The (100) surface of AgAlS2 (space group Pna21) (16.4 Å film) was studied in DFT-PBEsol, where its electron affinity equals 4.32 eV.
Within hybrid DFT (HSE06), InAlAsSb(11-20) surface (space group R3m, rhombohedral) (film 8.6 angstroms in thickness) is found to have an electron affinity of 3.79 eV.
Within DFT (r2SCAN), a (010) film of Tl4InI5 (about 10 Å thick, with Au for the outermost In) is found to have an electron affinity of 3.70 eV.
Within optPBE-vdW, the (100) surface of BaCaZnP2 (space group Cmc21) (6.3 Å film) is found to have an electron affinity of 3.08 eV.
Cs2ReFBr5(100) surface (space group I4mm, tetragonal) (film 3.7 angstroms in thickness) was studied in DFT (r2SCAN) (remark: not the ground state), where its electron affinity equals 3.80 eV.
SnGe3S2Se2(11-20) surface (space group R3m, rhombohedral) (film 7.8 angstroms in thickness) was studied in hybrid DFT (HSE06), where its electron affinity equals 3.82 eV.
Within r²SCAN+SOC, CsK4H5(100) surface (space group C2/m, monoclinic) (film 11.7 angstroms in thickness) is found to have an electron affinity of 0.88 eV.
Within MGGAC, CsScS2(11-20) surface (space group R3m, rhombohedral) (film 9.6 angstroms in thickness) is found to have an electron affinity of 1.67 eV.
Within MS-PBEl, the (110) surface of MgZnTe2 (space group I-42d) (20.0 Å film) is found to have an electron affinity of 3.17 eV.
A freestanding sheet of CrSeBr (space group P3m1, trigonal) (1 monolayer) was studied in HSEsol (remark: doubtful), where its electron affinity equals 4.00 eV.
A film with its surfaces parallel to the (100) planes of BaNiO2 (with a thickness of about 14 Å) was studied in DFT (r2SCAN), where its electron affinity equals 2.96 eV.
Within PBEsol+D3(BJ), SrSnS2(010) surface (space group P2_1/m, monoclinic) (film 10.4 angstroms in thickness) is found to have an electron affinity of 2.98 eV.
Within HLE16, RbKSe5(010) surface (space group Cm, monoclinic) (film 16.8 angstroms in thickness) (remark: doubtful: the cells may differ in a second way, such as a distortion that only some of them made, so their differences needn't come from the stated change) is found to have an electron affinity of 4.39 eV.
Within TM, the (100) surface of MgHgSe2 (space group Pna21) (14.8 Å film) is found to have an electron affinity of 4.41 eV.
Within DFT (r2SCAN), Ag2ZnIn2S5(010) surface (space group Cm, monoclinic) (film 7.9 angstroms in thickness) is found to have an electron affinity of 4.40 eV.
Ag5F4Br(100) surface (space group I4/m, tetragonal) (film 3.9 angstroms in thickness) was studied in DFT-PBEsol, where its electron affinity equals 5.10 eV.
S_Ti (q = 0) in a sheet of TiS3 (32-site supercell) was studied in rev-vdW-DF2 (remark: doubtful), where its electron affinity equals 5.11 eV.
Within DFT-PBEsol, beta-ZnMoO4(110) surface (film 7.2 angstroms in thickness) is found to have an electron affinity of 5.53 eV.
Within DFT (r2SCAN), TlO4Br(001) surface (space group Pnma, orthorhombic) (film 3.8 angstroms in thickness) is found to have an electron affinity of 3.74 eV.
Within DFT-PBEsol, a freestanding sheet of TiSn2Pt2Se10 is found to have an electron affinity of 5.38 eV.
Pb3CdS2Se2(10-10) surface (space group R-3m, rhombohedral) (film 6.0 angstroms in thickness) was studied in DFT (r2SCAN), where its electron affinity equals 4.33 eV.
Within SCAN+rVV10, a film with its surfaces parallel to the (001) planes of PaCl4 (with a thickness of about 8 Å) is found to have an electron affinity of 4.90 eV.
Within HSE06+D3(BJ), a freestanding sheet of Bi2In2Sb2Te9 (space group C2/m, monoclinic) (2 monolayers) is found to have an electron affinity of 4.74 eV.
CuNb2O6(100) surface (space group P-1, triclinic) (film 10.9 angstroms in thickness) was studied in DFT (r2SCAN) (remark: not the ground state), where its electron affinity equals 5.19 eV.
Within DFT (r2SCAN), BaZnTiSe4(100) surface (space group P4/nbm, tetragonal) (film 8.1 angstroms in thickness) is found to have an electron affinity of 4.03 eV.
Within DFT-PBEsol, Hg3ZnS4(010) surface (space group Cm, monoclinic) (film 8.1 angstroms in thickness) is found to have an electron affinity of 4.69 eV.
PdF4(100) surface (space group Fdd2, orthorhombic) (film 11.5 angstroms in thickness) was studied in hybrid DFT (HSE06), where its electron affinity equals 8.55 eV.
Within HSEsol, Ra2LaOsO6(110) surface (space group Fm-3m, cubic) (film 12.2 angstroms in thickness) (remark: not the ground state; doubtful: this k-mesh is coarse for a metal) is found to have an electron affinity of 2.84 eV.
SrCaO4(010) surface (space group C2/m, monoclinic) (film 4.7 angstroms in thickness) was studied in r²SCAN+D4, where its electron affinity equals 0.88 eV.
SrVZnF6(11-20) surface (space group P312, trigonal) (film 5.4 angstroms in thickness) was studied in vdW-DF-cx, where its electron affinity equals 2.44 eV.
CsBH4(110) surface (space group F-43m, cubic) (film 12.8 angstroms in thickness) was studied in DFT (LDA), where its electron affinity equals 1.19 eV.
Within DFT-PBEsol, Rb2SrSn2Se4(010) surface (space group C2/m, monoclinic) (film 8.4 angstroms in thickness) is found to have an electron affinity of 2.76 eV.